{"compound": "Sc₄AsS₃", "space_group": "I4/mmm", "method": "r²SCAN", "NN Sc–S separation [angstrom]": 2.63, "NN Sc–As separation [angstrom]": 2.64}
{"compound": "Hf3P2", "space_group": "Pnma", "method": "r²SCAN", "NN Hf–P separation [angstrom]": 2.59}
{"compound": "TlCl3", "space_group": "C2/m", "method": "r2SCAN+rVV10", "NN Tl–Cl separation [angstrom]": 2.61}
{"compound": "CuMg9O10", "space_group": "C2/m", "method": "r²SCAN", "NN Cu–O separation [angstrom]": 2.03, "NN Mg–O separation [angstrom]": 2.04}
{"compound": "ThRu3C", "space_group": "Pm-3m", "method": "r²SCAN", "NN Ru–C separation [angstrom]": 2.10, "NN Th–Ru separation [angstrom]": 2.98}
{"compound": "hexagonal silver nickelate", "space_group": "P6₃/mmc", "method": "r2SCAN+U", "NN Ni–O separation [angstrom]": 1.97, "NN Ag–O separation [angstrom]": 2.06}
{"compound": "BiGaF₆", "space_group": "R3̄", "method": "r²SCAN", "NN Ga–F separation [angstrom]": 1.89, "NN Bi–F separation [angstrom]": 2.28}
{"compound": "samarium tritelluride (SmTe₃)", "space_group": "Cmcm", "method": "r2SCAN+rVV10", "shortest Te–Te distance [angstrom]": 3.07, "NN Sm–Te separation [angstrom]": 3.21}
{"compound": "TiTaSe₄", "space_group": "P2/m", "method": "r2SCAN+rVV10", "NN Ti–Se separation [angstrom]": 2.56, "NN Ta–Se separation [angstrom]": 2.57}
{"compound": "Cu3SbS4", "space_group": "Pmn21", "method": "r²SCAN", "NN Cu–S separation [angstrom]": 2.28, "NN Sb–S separation [angstrom]": 2.42}
{"compound": "Fe₂InO₄", "space_group": "P2/c", "method": "r²SCAN", "NN Fe–O separation [angstrom]": 1.93, "NN In–O separation [angstrom]": 2.19}
{"compound": "BaNi₂", "space_group": "P2₁/m", "method": "r2SCAN+rVV10", "shortest Ni–Ni distance [angstrom]": 2.30, "NN Ba–Ni separation [angstrom]": 2.88}
{"compound": "W7MoSe16", "space_group": "P-6m2", "method": "r2SCAN+rVV10", "NN Mo–Se separation [angstrom]": 2.53, "NN W–Se separation [angstrom]": 2.53}
{"compound": "Gd₄Hf₃O₁₂", "space_group": "P1̄", "method": "r²SCAN", "NN Hf–O separation [angstrom]": 2.05, "NN Gd–O separation [angstrom]": 2.24}
{"compound": "delta-Ni₂Al₃", "method": "r²SCAN", "NN Ni–Al separation [angstrom]": 2.42}
{"compound": "lacunar spinel GaTa₄Se₈", "method": "r²SCAN", "NN Ga–Se separation [angstrom]": 2.44, "NN Ta–Se separation [angstrom]": 2.53}
{"compound": "CaCe2Br6", "space_group": "C2/m", "method": "r2SCAN+rVV10", "NN Ca–Br separation [angstrom]": 2.88, "NN Ce–Br separation [angstrom]": 3.02}
{"compound": "In₃VO₆", "space_group": "R3̄", "method": "r2SCAN+U", "NN V–O separation [angstrom]": 2.02, "NN In–O separation [angstrom]": 2.13}
{"compound": "FeB4O7", "space_group": "P21/m", "method": "r2SCAN+U", "NN B–O separation [angstrom]": 1.43, "NN Fe–O separation [angstrom]": 2.07}
{"compound": "BaSrGa", "space_group": "I4mm", "method": "r2SCAN+rVV10", "NN Sr–Ga separation [angstrom]": 3.31, "NN Ba–Ga separation [angstrom]": 3.48}
{"compound": "BiInO₂", "space_group": "P6₃/mmc", "method": "r²SCAN", "NN In–O separation [angstrom]": 2.21, "NN Bi–O separation [angstrom]": 2.38}
{"compound": "BiMn₇O₁₂", "space_group": "Cm", "method": "r²SCAN", "NN Mn–O separation [angstrom]": 1.91, "NN Bi–O separation [angstrom]": 2.37}
{"compound": "CaCo₂Cl₆", "space_group": "C2/m", "method": "r2SCAN+U+rVV10", "NN Co–Cl separation [angstrom]": 2.24, "NN Ca–Cl separation [angstrom]": 2.68}
{"compound": "PbZr₃O₇", "space_group": "P2₁/m", "method": "r²SCAN", "NN Zr–O separation [angstrom]": 1.93, "NN Pb–O separation [angstrom]": 2.27}